{"formula": "1T-SnS₂ monolayer, free-standing, with one top-side S point vacancy and one Y atom", "xc": "RPBE on r2SCAN+rVV10 geometries", "remark": "not checked against measurements; a trap on the path costs more to leave; from below, a trap on the path costs more to leave", "barrier to pass through the sheet from where it lands (from above) [eV]": 0.27, "barrier to pass through the sheet from where it lands (from below) [eV]": 0.84}
{"formula": "gaseous MoO2(NEt2)⁺", "case": "singlet, cation of: (diethylamido)dioxomolybdenum", "xc": "ωB97X-D3(BJ)", "Hirshfeld charge on the Mo atom [e]": 1.14, "least positive Hirshfeld charge on one O atom [e]": -0.28, "most positive Hirshfeld charge on one O atom [e]": -0.25, "Hirshfeld charge on the diethylamido ligand [e]": 0.39}
{"formula": "Cd-In compound Cd₃In", "sg": "Pm3̄m", "case": "DFT-r2SCAN optimised crystal structure", "xc": "PBEsol + Boltzmann transport with a constant mean free path", "remark": "not checked against measurements; the lattice has imaginary phonons at 295 K in one or more functionals", "transverse orbital magnetoresistance Δρ/ρ (averaged over three axes, with field times mean free path at 100 T nm) [%]": 2.4, "transverse orbital magnetoresistance Δρ/ρ (averaged over three axes, with field times mean free path at 1000 T nm) [%]": 51, "longitudinal orbital magnetoresistance Δρ/ρ (averaged over three axes, with field times mean free path at 100 T nm) [%]": 1.8, "longitudinal orbital magnetoresistance Δρ/ρ (averaged over three axes, with field times mean free path at 1000 T nm) [%]": 33}
{"formula": "S-adsorbed Ru(0001) (θ = 4.0 S/nm², initially adsorbate-free surface)", "case": "reaction 1/2 S2(g) → S(surface), surface unit cell of 0.76 nm²", "xc": "r2SCAN+rVV10", "remark": "this method missed its lab check", "mean reaction energy (from zero up to this coverage) [eV]": -3.67, "mean reaction energy (from 1.3 per nm² up to this coverage) [eV]": -3.65}
{"formula": "compacted amorphous SiO₂", "case": "one triplet O2 molecule, permeation bottleneck of one glass cell, within a ring comprising 8 silicon and 8 oxygen atoms, nearest atom of the undisturbed matrix 1.65 Å from the centre, shortest contact 2.43 Å, O to O", "xc": "rev-vdW-DF2 on r2SCAN+rVV10 geometries", "remark": "not checked against measurements; the glass is a bond-switching model; the search can miss sites where the gas takes an electron or reacts", "barrier to permeation (highest point of the easiest path through the glass, relative to the free gas) [eV]": 1.61, "barrier to diffusion (highest point of the easiest path through the glass, relative to the lowest site) [eV]": 1.74}
{"formula": "O-site F dopant in amorphous InGaZnO (In/Ga/Zn = 2/1/1)", "case": "site: O, original bond lengths: O–Zn 1.91 and 1.95 Å, O–In 2.13 and 2.14 Å", "xc": "DD-PBE0", "remark": "a learned potential made the glass; not checked against measurements; one site in one model; may include the glass's own relaxation; includes a lasting rearrangement of the glass", "transition level below conduction band (+1/-1) [eV]": -0.20}
{"formula": "bare β-Ga2O3(010)", "case": "ligand transfer O* + SiF4 → O-SiF3* + F*, which hands F to a top Ga atom (originally bonded to 3 O), 1.37 nm² cell", "xc": "rev-vdW-DF2//r2SCAN+rVV10", "remark": "not checked against measurements; a higher saddle may lie on the way; the saddle covers only a later part of the step; the surface is metastable, as it has a lower form", "activation barrier (from the adsorbed state) [eV]": 0.13, "transition-state energy (relative to the separated reactants) [eV]": -1.46}
{"formula": "the gas-phase reaction Ta((CH3)3CN)(N(CH3)2)3 → Ta((CH3)3CN)(CH3NCH2)(N(CH3)2) + HN(CH3)2", "xc": "ωB97M(2)//PBE0-D3(BJ)", "remark": "not checked against measurements", "reaction enthalpy at 298 K [kJ/mol]": 268.1}
{"formula": "Hf3Si2", "sg": "P4/mbm", "case": "r2SCAN structure", "xc": "LAK + Boltzmann transport with a constant relaxation time", "remark": "the same calculation in r2SCAN missed its lab check on Hall coefficients for a constant mean free path; a component's sign depends on the scattering that is assumed", "ordinary weak-field Hall coefficient at 295 K (negative if electron-like) (field along a) [×10⁻¹⁰ m³/C]": -1.25, "ordinary weak-field Hall coefficient at 295 K (negative if electron-like) (field along c) [×10⁻¹⁰ m³/C]": 3.80, "ordinary weak-field Hall coefficient at 295 K (negative if electron-like) (averaged over directions) [×10⁻¹⁰ m³/C]": 0.430}
{"formula": "Si–O bond cleavage by aqueous F⁻ in the low-k organosilicate cluster model Si(CH₃)₂(OH)-OH", "case": "3 additional explicit H₂O, etchant at 1 mol L⁻¹, associative reaction path", "xc": "PBE0-D3(BJ)/SMD//B3LYP-D4", "remark": "this method missed its lab check", "Gibbs energy barrier at 25 °C (largest rise from the reactants or any minimum reached first) [kJ/mol]": 96.7, "log10 of the Eyring rate per bond in s⁻¹ (25 °C, 1 mol/L of etchant)": -4.1}
{"formula": "S at the Σ9 (114)[1-10] symmetric tilt grain boundary in fcc Cu", "case": "most stable site, one solute atom per 1.08 nm²", "xc": "r2SCAN", "shortest S-Cu distance from the solute [Å]": 2.39, "Bader charge of the S solute [e]": -0.76, "Voronoi volume of the S solute [Å³]": 11.8}
{"formula": "h-BN-like Al₀.₆₇Sc₀.₃₃N with 16.7% Lu substitution on the cation sublattice, layers constrained to be planar", "case": "σ = 0, single SQS configuration, Al₂₄Sc₁₆Lu₈N₄₈", "xc": "HSE06 on r2SCAN+rVV10 geometries", "remark": "not checked against measurements", "energy relative to the wurtzite phase [meV per formula unit]": 67.0}
{"formula": "AlN(101̄0) fully covered with Al-NH₂ and N-H groups (one NH₂ per top Al, one H per top N)", "case": "Si atom (in C3H9Si; bonded to 3 C, and to N of the surface) of the adsorbed product of the step N-H* + SiMe3(NMe2) → N-SiMe3* + HNMe2, θ = 1.08 nm⁻²", "xc": "r2SCAN ΔSCF on r2SCAN+rVV10 geometries", "remark": "not checked against measurements; the product may have lower forms", "core-level Si 2p3/2 binding-energy shift (relative to Si bonded to N and 3 C in gaseous SiMe3(NMe2)) [eV]": -1.20, "initial-state part of the Si 2p3/2 shift (relative to Si bonded to N and 3 C in gaseous SiMe3(NMe2)) [eV]": -0.20, "final-state (screening) part of the Si 2p3/2 shift (relative to Si bonded to N and 3 C in gaseous SiMe3(NMe2)) [eV]": -1.00}
{"formula": "amorphous Si₃N₄ with 4.3 NH₂ and 4.3 NH per 100 Å² of surface", "case": "reaction [C5HF6O2]* + HfCl4 → Cl* + [C5HF6O2]HfCl3 at a full inhibitor layer of hexafluoroacetylacetone (enol) (bound by Hhfac + NH2* → C5HO2F6* + NH3; 1.7 per nm²), 1.16 nm² surface unit cell, gas-phase pressure of 10 Pa", "xc": "transition-state theory on r2SCAN+rVV10", "remark": "not checked against measurements; its edge-sharing tetrahedra may be unusually reactive; one patch of a glass that a learned potential made; the slab has a lower form; with estimated vibrations", "log10 of the net rate per site in s⁻¹, ignoring competing reactions (150 °C)": -12.1, "log10 of the net rate per site in s⁻¹, ignoring competing reactions (250 °C)": -9.9, "log10 of the net rate per site in s⁻¹, ignoring competing reactions (350 °C)": -8.4}
{"formula": "5-layer stack of MoS2 in AbA BcB CbC BcB CbC stacking", "case": "site letters run upward through the stack, cations lowercase and anions uppercase", "xc": "HSE06 on r2SCAN+rVV10 geometries", "remark": "not checked against measurements", "mean electrostatic potential at layer 2's atoms minus layer 1's (from the bottom) [mV]": -44.0, "mean electrostatic potential at layer 3's atoms minus layer 2's (from the bottom) [mV]": -0.9, "mean electrostatic potential at layer 4's atoms minus layer 3's (from the bottom) [mV]": -0.2, "mean electrostatic potential at layer 5's atoms minus layer 4's (from the bottom) [mV]": -6.5}
{"formula": "CuAu-type LiBi", "case": "DFT-r2SCAN optimised crystal structure", "xc": "r2SCAN with spin–orbit coupling", "product ρλ of resistivity and mean free path (constant mean free path, along a) [×10⁻¹⁶ Ω m²]": 10.6, "product ρλ of resistivity and mean free path (constant mean free path, along c) [×10⁻¹⁶ Ω m²]": 21.4, "product ρλ of resistivity and mean free path (constant mean free path, from the conductivity's mean over directions) [×10⁻¹⁶ Ω m²]": 12.7}